Calculated properties

## gas-phase dissociation Y(OMe)2 → Y(OMe) + OCH3
r2SCAN-D4//ωB97X-D3(BJ) results
remark: not checked against measurements
BDE at 0 K: 4.62 eV

## isolated Pd adatom on an unsupported 1T-HfS2 monolayer
r2SCAN+rVV10 results
remark: such values missed their lab check
trap level E_t − E_v (+1/0): 0.00 eV
trap depth E_c − E_t (+1/0): 1.62 eV
(+1/0) charge transition level relative to the vacuum level: -6.71 eV

## clean RuAl(110), surface Ru atom (bonded to H, 6 Al and 4 Ru; level with the adsorbate-free surface's top heavy atom; one of 2 alike) beside reacted H2S (split into S (on Al and Ru) and 2 × H (on Ru)), at a coverage of 1.00/nm²
r2SCAN ΔSCF on r2SCAN+rVV10 geometries results
remark: its lab check passed, but had no case like this; other products may be lower
Ru 3d5/2 core-level shift with respect to the substrate line: -0.02 eV
initial-state term of ΔE_B(Ru 3d5/2) relative to the substrate line: 0.09 eV
final-state contribution to the Ru 3d5/2 core-level shift relative to the substrate peak: -0.11 eV

## a shorted capacitor of tetragonal (P4mm) PbTiO3 (001) between SrO-ended SrRuO3(001) electrodes, 21 cation planes thick, ending in TiO2, cubic perovskite SrRuO3 strained to fit the film, abrupt single-domain model
r2SCAN+rVV10 results
remark: not checked against measurements; carriers spilled into the film in r2SCAN+rVV10, so barriers and fields reflect a pinned band edge, not the interface
out-of-plane polarization at the film center normalized to the bulk value: 58 %

## 5-atom Mg nucleus on H-terminated Si(111) (1 H per top Si), most stable cluster geometry obtained, surface reaction not included
DFT (PBEsol) results
remark: the same calculation in r2SCAN+rVV10 missed its lab check; a larger cell may hold a lower, longer shape; rests on an intact structure that is metastable against reacting with the surface; a cluster reacted with the surface in this method; the flat form may be barely stable, or a saddle
E_b = [n E_adatom/slab − E_cluster/slab − (n − 1) E_slab]/n: 0.43 eV
reaction energy for cluster(N) → cluster(N−1) + isolated adatom, all adsorbed: 0.57 eV
formation energy per metal atom (reference: bulk metal): 1.16 eV
per-atom atomization energy of the supported cluster, to free atoms and the bare surface: 0.56 eV
reaction energy for dissociation into adsorbed fragments of 3 and 2 atoms: 0.87 eV

## t-ZrO2 (001) slab in vacuum (P42/nmc, 6 cation layers), Miller indices based on a 3.6 × 3.6 × 5.2 Å unit cell, each surface carrying 2 extra O in peroxide form per 26 Å² cell
HSE06 on r2SCAN+rVV10 geometries results
remark: not checked against measurements; the k-mesh can miss a band edge
ionisation potential averaged over the two faces: 7.55 eV
electron affinity E_vac − E_C (avg. of both sides): 3.32 eV
theoretical band gap (counting any surface states): 4.24 eV

## tetragonal Hf2Si (dihafnium silicide) (space group I4/mcm), silicon vacancy
DFT (PBEsol) results
remark: the same calculation in r2SCAN missed its lab check on diffusion in compounds
migration energy along the c axis: 1.64 eV
activation energy for diffusion along c (formation + migration), stoichiometric crystal at 300 °C: 4.22 eV

## amorphous phase of In-Ga-Zn-O with 2:1:3 cation stoichiometry, Ga atom (bonded to 5 O; 3.15 Å from the defect) at an O vacancy holding two H (charge +2; as one H on metal and a hydroxyl; the missing O was bonded to 1 In and 3 Zn; nearest metals Zn at 1.7 Å, Zn at 2.2 Å, Zn at 2.2 Å, In at 2.5 Å and Zn at 3.0 Å)
r2SCAN meta-GGA results
remark: such values missed their lab check; a learned potential made the glass
gallium-71 quadrupolar coupling C_Q: 7.6 MHz
quadrupolar asymmetry parameter η_Q: 0.32